First-principles data

Mg<sub>i</sub> in triclinic HfZrO<sub>4</sub> in P-1 (an ordered alloy) was studied in r2SCAN with HSE06 band edges (remark: the carriers may be the host's own; a lower state may be missing; the host's gap may be too narrow; the carriers probably lie mostly on the host's atoms), where its transition level above valence band (+2/+1) equals 4.64 eV and its transition level below conduction band (+2/+1) equals 0.74 eV.